Computed values

## cubic nickel (Fm-3m), (7 -1 1) free surface, stepped surface with (100) terraces, unreconstructed
DFT-PBEsol results
remark: not checked against measurements
work function: 4.9 eV

## LiF(100), ligand transfer F* + Ga(NMe2)3 → NMe2* + GaF(NMe2)2, which hands NMe2 to a top Li atom (originally bonded to 5 F), 1.18 nm^2 surface supercell
RPBE//r2SCAN+rVV10 results
remark: r2SCAN+rVV10 missed its lab check on barriers; a higher saddle may lie on the way; a lower path may exist; no saddle was found; the product has a lower form
overall barrier (largest rise from any state to a later one, desorption included): 2.74 eV

## single Ti adatom on monolayer h-BN under 3% of biaxial tension
rev-vdW-DF2 results
remark: the same calculation in r2SCAN+rVV10 missed its lab check on barriers; a closer site of lower spin may have been missed
hopping diffusion barrier in the easiest direction: 0.226 eV

## α-alumina, substitutional Pt impurity at the Al site, total magnetic moment 2 μB for q = -1 and 1 μB for q = -2
DD-r2SCAN results
remark: one charge is never the lowest (negative U); such barriers missed their lab check, and real ones can be far lower
Marcus capture barrier (electron capture at charge -1): 0.07 eV

## reaction of adsorbed MoCl5 with adsorbed hydrogen to form adsorbed MoCl4 and adsorbed HCl on Mo/Si-terminated tetragonal MoSi2(110)
harmonic transition-state theory on r2SCAN+rVV10//rev-vdW-DF2 results
remark: the same calculation in rev-vdW-DF2 missed its lab check on barriers; the saddle is only one stage's, and another may be higher; DFT didn't follow the whole path
log10 of the forward rate constant in s⁻¹ (200 °C, per site at unit coverages): -8.7
log10 of the forward rate constant in s⁻¹ (300 °C, per site at unit coverages): -4.9
log10 of the forward rate constant in s⁻¹ (400 °C, per site at unit coverages): -2.2
log10 of the backward rate constant in s⁻¹ (300 °C, per site at unit coverages): -0.1

## amorphous oxide of Ga and Zn in the atomic ratio 1:2, O atom (neighbours Ga at 1.83 Å (which has 4 O), Ga at 1.89 Å (3 O), Zn at 1.98 Å (4 O); 2.81 Å from the defect) at interstitial H (charge -1; as H on metal; nearest metals Ga at 1.6 Å, Zn at 2.9 Å, Zn at 3.1 Å, Ga at 3.2 Å and Zn at 3.4 Å)
DFT (r2SCAN) results
remark: such values missed their lab check; a learned potential made the glass; usually not the lowest form at this charge
quadrupole coupling C_Q of ¹⁷O: 5.91 MHz
field-gradient asymmetry η: 0.53

## aqueous conversion of [Zr(C4H4O6)(OH)(H2O)4]⁺ (distorted pentagonal bipyramidal, singlet, ligand bound by 1 alcohol O and 1 carboxyl O, protonated at alcohol O and carboxyl O) to [Zr(C4H4O6)(OH)(H2O)5]⁺ (dodecahedral, singlet, ligand bound by 1 alcohol O and 1 carboxyl O, protonated at alcohol O and carboxyl O), balanced by liquid water; ligand, in any protonation state: L-tartrate
LC-ωPBE-D3(BJ)/SMD//B3LYP-D4 with no outer waters results
remark: not checked against measurements
standard Gibbs energy change at 25 °C: 20.9 kJ/mol

## AlCl2 adsorbed on Al/Cu-terminated θ-CuAl2 (101) slab
rev-vdW-DF2 results
remark: this method missed its lab check
formation energy (against Al(s), HCl(g) and H2(g)): -3.00 eV